ruthenium monosilicide (RuSi) [Pm-3m], free-standing [111] nanowire (d = 0.43 nm), 6 atoms per repeat, as Ru3Si3 / RPBE on rescaled r2SCAN geometries (remark: this method missed its lab check on elements' work functions) / workfunction ϕ: 4.33 eV
the transition state for diffusion of H into the Co/Si-terminated CoSi2(110) surface, 1.2 H atoms/nm², between its most stable site on the surface and that up to 2.15 Å deep / rev-vdW-DF2 / ν⊥(H) (lower of two modes perpendicular to the path, fixed host): 948 cm⁻¹ / frequency ν of the stiffer of the two H vibrations perpendicular to the diffusion path, host held fixed: 1309 cm⁻¹
zinc-blende InP [F-43m], Be on In's site / r2SCAN+rVV10 with HSE06 band edges + a hydrogenic model with r2SCAN's band mass (remark: this method missed its lab check) / (0/−) acceptor level above the valence band: 0.04 eV / (0/−) acceptor level below the conduction band: 1.37 eV [lab value: InP (F-43m): defect level above the valence band 41 meV (for Be, acceptor)]
(Er, F) co-doped anatase TiO2 (1 Er_Ti + 1 F_O in 8 f.u.), lowest arrangement found, stress-free, space group Cm, the ideal anatase cell's axes a ≤ b / DFT-LDA (remark: not checked against measurements; functionals disagree on whether it's polar; includes local shifts around the defects) / average polar displacement of Ti along a: 0.012 Å / mean Ti polar displacement along the b axis: 0.000 Å / mean Ti polar displacement along the c axis: 0.052 Å
gallium nitride (GaN) [P6_3mc], IDB*-type inversion domain boundary on the (10-10) plane, with 10×10²⁰ free electrons per cm³ / HSE06 on r2SCAN geometries (remark: not checked against measurements; the cell has little or no gap) / fault energy per unit area: 314 mJ/m²
an O vacancy in amorphous Ga-Zn oxide (Ga:Zn = 2:1) / HISS (remark: a learned potential made the glass; not checked against measurements; in r2SCAN it would probably ionise first at most sites; a larger cell would probably lower r2SCAN's barrier at some sites) / standard deviation over sites of the lowest single-hop vacancy migration barrier, charge 0: 0.71 eV
c-silicon, substitutional Cu, charge +1, spin 1, about C3v symmetry, nucleus: Si with 3 Si at 2.35 to 2.36 Å and 1 Cu at 2.42 Å, 2.42 Å from the atom with the most spin / PBEsol on HSE06 geometries (remark: the ground state is unsure; rough, as it's sensitive to the k-mesh; the isotropic part lacks core polarization) / isotropic part of the ²⁹Si hyperfine tensor: -2.80 MHz / ²⁹Si anisotropic HFCC A_aniso (A∥ = A_iso + 2A_aniso): -1.14 MHz
amorphous SiO2 (OH/Si = 1/6, modeled as Si36O75H6), reaction Si-O + H2 → Si-H + H-O of one molecule with one Si-O bond, at one 1.61 Å bond picked as typical, with the attacked Si bonded to 4 O, and the leaving O to 2 Si at an angle of 134° to the bond / transition-state theory on r2SCAN+rVV10 (remark: not checked against measurements; the glass is a bond-switching model; may be several orders of magnitude too high; no tunnelling or back reaction) / log10 of the first-order rate constant in s⁻¹ at 25 °C for a molecule adjacent to the bond: -36.5 / lg r at 25 °C (reaction frequency r per bond in s⁻¹, gas uptake equilibrated at 1 bar): -39.6
amorphous oxide of In and Ga in the atomic ratio 1:1, O atom (bonded to 3 Ga; 2.61 Å from the defect) at an O vacancy holding two H (charge +2; as one H on metal and a hydroxyl; the missing O was bonded to 1 In and 2 Ga; nearest metals In at 2.0 Å, Ga at 2.2 Å, Ga at 2.2 Å, Ga at 3.2 Å and In at 3.3 Å) / LAK on r2SCAN geometries (remark: such values missed their lab check; a learned potential made the glass; the structure isn't a minimum in HSE06) / ¹⁷O C_Q: 5.43 MHz
a-Si3N4 with 4.3 NH2/nm² and 4.3 NH/nm², reaction [C5H7O2]* + Ru(C6H6)(chd) → [C5H7O2]Ru(C6H6)* + chd (Ru(C6H6)(chd) = (benzene)(1,3-cyclohexadiene)ruthenium) at a full inhibitor layer of acetylacetone (enol) (bound by Hacac + NH2* → C5H7O2* + NH3; 3.4 per nm²), less one molecule per cell,, 1.16 nm² cell / optB88-vdW//r2SCAN+rVV10 (remark: not checked against measurements; its edge-sharing tetrahedra may be unusually reactive; one patch of a glass that a learned potential made; the slab has a lower form) / reaction energy to the fully separated products, referenced to the separated reactants: 1.19 eV
the reaction CH3NCCH2* → CH3N* + CH2C* on Al/Ni-terminated NiAl(110) / r2SCAN+rVV10//rev-vdW-DF2 (remark: not checked against measurements) / reaction energy E_rxn, non-interacting separate adsorbates: -0.04 eV
α-Ga2O3 [R-3c], Ti on Ga's site, charge +1, no free-carrier scattering, 1e20 defects/cm³, 300 K, relaxation-time approximation / r2SCAN + T-matrix and Boltzmann transport (remark: this method missed its lab check on dopants that give free carriers; the defect's scattering is probably a little low) / frequency below which phonons contribute 50% of κL: 2.6 THz / phonon MFP at 50% thermal conductivity accumulation: 67 nm
PH3 on C-type (bixbyite) In2O3(111) after fluorination to 3.4 bridging F per square nanometre, coverage 0.56 per nm², intact / rev-vdW-DF2//r2SCAN+rVV10 (remark: not checked against measurements) / ΔE_ads (negative means binding): -0.73 eV
SiCl2OCH(CH3)2 adsorbed on Si/Ti-terminated C54-TiSi2(131) (axes a < b < c) / r2SCAN+rVV10//rev-vdW-DF2 (remark: the same calculation in rev-vdW-DF2 missed its lab check; some starts fell apart, so it may be short-lived) / formation energy relative to CH4(g), H2O(g), SiH4(g), HCl(g) and H2(g): -2.65 eV
(101) surface of α-cristobalite SiO2 with 4.9 NH2 groups per nm², gain peak (mostly the antisymmetric N-H stretch of NH2 bonded to Si; the lower in wavenumber of 2 such) in the infrared difference spectrum (after less before, reacting groups only, field normal to the surface, 20 cm-1 line width) of the step N-H* + HfCl4 → N-HfCl3* + HCl, 1.6 nm² cell / r2SCAN+rVV10 (remark: not checked against measurements; one of several forms of this termination; the product may have lower forms) / infrared intensity per cell of a single line as high as the gain peak: 3.2 km/mol
the reaction CH3CH2CH2CH* → CH3CH2CH2C* + H* on Rh(211) / optB88-vdW//rev-vdW-DF2 (remark: not checked against measurements) / reaction energy E_rxn, non-interacting separate adsorbates: -0.39 eV
tetragonal (P42/nmc) Hf0.5Zr0.5O2 with Sn on 12.5% of the cation sites, stress-free, one quasi-random Hf14Zr14Sn4O64 cell / DFT-LDA (remark: not checked against measurements) / ⟨ε∞⟩: 5.33
amorphous InGaZnO4 of low density (5.53 g/cm³), O atom (bonded to 1 Ga and 3 Zn; to 1 Ga and 2 Zn without the defect; 2.78 Å from the defect) at an O vacancy (charge +2; the missing O was bonded to 1 In and 3 Zn; nearest metals Zn at 2.1 Å, In at 2.2 Å, Zn at 2.7 Å, Zn at 2.8 Å and Ga at 3.3 Å) / r²SCAN (remark: such values missed their lab check; a learned potential made the glass) / ¹⁷O C_Q: 2.58 MHz / quadrupolar asymmetry parameter ηQ: 0.43
gas-phase reaction [BeMe2]2 → 2 BeMe2 / a collision-limit estimate on CCSD(T)//PBE0-D3(BJ) (remark: not checked against measurements) / maximum possible log10 k∞ at 200 °C, k∞ in s⁻¹: 10.1 / maximum possible log10 k∞ at 300 °C, k∞ in s⁻¹: 11.4 / maximum possible log10 k∞ at 400 °C, k∞ in s⁻¹: 12.3
ScSi [Cmcm], interstitial Si, in an open site, not as a dumbbell, lowest such form found / r²SCAN / Ω_rel (supercell size: 96 sites): 16.4 Å^3 / Bader charge on the interstitial Si atom: -1.07 e
a free-standing (011) film of 12 cation layers cut from polar orthorhombic (Pca21) Hf0.5Zr0.5O2, polar axis c, Hf and Zr in alternate planes, 1×2 cell, with 1 × (O²⁻ added on the positive face and O²⁻ taken off on the negative face) per 75 Å² cell / one-shot HSE06 on r2SCAN+rVV10 orbitals and geometries (remark: this method missed its lab check; the k-mesh can miss a band edge) / IP (bulk VBM, P⁺ surface): 7.12 eV / ionization energy (IE) from the bulk VBM at the face with negative polarization charge: 7.12 eV
Sn(NMe2)4 adsorbed on Si0.5Ge0.5(100)-(2×1), with one H on each dimer atom, coverage 0.82 per nm², reacted: split into SnC6H18N3 (on Ge) and C2H6N (on Si), 1 Sn-N bond opened / HSE06-D3//r2SCAN+rVV10 (remark: not checked against measurements; one random arrangement of the alloy; other products may be lower) / reactive chemisorption energy, gas-phase reference (negative = exothermic): -1.62 eV
splitting of Al(CH3O)I* into AlI* and CH3O* on the Al3Ta(110) surface with aluminum as the outermost layer / harmonic transition-state theory on rev-vdW-DF2 (remark: this method missed its lab check on barriers; the saddle has no imaginary mode on a rigid slab) / log10 of the forward rate constant in s⁻¹ at 200 °C: 4.9 / log10 of the forward rate constant in s⁻¹ at 300 °C: 6.2 / log10 of the forward rate constant in s⁻¹ at 400 °C: 7.2
single Rh_ad on Mo(110) + 0.5 ML O (2×1 adlayer in 3-fold hollows), including any reaction with the surface / RPBE (remark: the same calculation in r2SCAN+rVV10 missed its lab check; it reacts with the surface, and a lower structure may well be missing) / atomic binding energy to the surface, referenced to the atom in vacuum (positive if bound): 4.13 eV
aqueous oxidation of the Si-H bond of Si(SiH3)(PH2)(OH)-H (a cluster model of silicon with phosphorus) by peracetic acid, 3 further explicit waters, etchant at 1 mol/L, multistep oxidation / ωB97M-V/C-PCM//B3LYP-D4 (remark: this method missed its lab check) / ΔG of the reactant complex vs. separated reactants (25 °C): 25.3 kJ/mol / ΔG_TS1 vs. isolated reactants (Si–O bond making plus 2 H transfers, T = 25 °C): 87.3 kJ/mol / Gibbs free energy of the intermediate (adduct) relative to the separated reactants at 25 °C: 77.8 kJ/mol / Gibbs free energy change from the separate reactants to transition state 2 (O–H bond formation, Si–H and O–O bond rupture, H transfer) at 25 °C: 124.0 kJ/mol / relative Gibbs energy of the post-reaction complex (25 °C, separated reactants as zero): -422.8 kJ/mol
gas-phase dissociative ionization e⁻ + AuMe(PH3) → AuMe + PH3⁺ + 2 e⁻ / r2SCAN-D4//ωB97X-D3(BJ) (remark: not checked against measurements) / thermochemical reaction threshold ΔE(0 K): 11.19 eV
vacant O site in amorphous In–Ga–Zn oxide (In:Ga:Zn = 2:1:3), 162-atom sample no. 4 / HSE06 (relaxed in HSE06) (remark: a learned potential made the glass; not checked against measurements; the RPA puts such levels lower in energy; corrected for the glass's own relaxation) / trap depth below EC of the (+2/0) level, with the energetically preferred site taken for each charge: -0.52 eV
aqueous reaction with reactants SiH2(NH2)(NHSiH3) and H3PO4 and products P(O)(OH)2(OSiH2NH2) and SiH3(NH2), undissociated molecules at 1 mol/L in pure water, no explicit solvent / ωB97M-V/C-PCM//B3LYP-D4 (remark: checked against only a few measurements) / G(products) − G(reactants) at 25 °C: -36.0 kJ/mol
rutile TiO2 [P42/mnm], Si on O's site / r²SCAN / shortest Si–O bond length, q = +6: 1.62 Å / Si displacement from the ideal lattice site, charge state +6: 1.68 Å / shortest Si–O bond length, q = +3: 1.69 Å / Si displacement from the ideal lattice site, charge state +3: 1.59 Å
free-standing ZrO2 slab (parent phase: tetragonal P42/nmc, orientation: (101), cation layers: 6), indexed on a 3.6 × 3.6 × 5.2 Å cell, bare, doped with 2 Y for Zr and 1 O vacancy per 45 Å² cell, dopants in the second cation layer / r2SCAN+rVV10 (remark: not checked against measurements; the k-mesh can miss a band edge) / ionisation energy I for the face near the dopant sites: 6.11 eV / IE (face away from the dopants): 7.15 eV / χ (dopant-side surface): 1.98 eV / EA (far face): 3.01 eV / computed Eg (counting any surface states): 4.14 eV
AlGeY [Cmcm], r2SCAN structure, axes a < c < b / GGA-PBEsol / resistivity–mean free path product for transport along a, constant-λ approximation: 15.0 ×10⁻¹⁶ Ω m² / (ρ₀λ)_b, constant mean free path: 29.7 ×10⁻¹⁶ Ω m² / ρλ along the c axis at constant λ: 22.9 ×10⁻¹⁶ Ω m² / product of bulk resistivity and electron mean free path ρ0λ (constant λ, conductivity averaged over directions): 20.8 ×10⁻¹⁶ Ω m²
reaction CH3N(C)CH2CN(CH3)CH3* + O* → CH3N(C)CH2CN(CH2)CH3* + OH* on the Ni(111) surface / optB88-vdW//rev-vdW-DF2 (remark: the same calculation in rev-vdW-DF2 missed its lab check) / activation energy Ea (reference: reactants adsorbed separately): 1.44 eV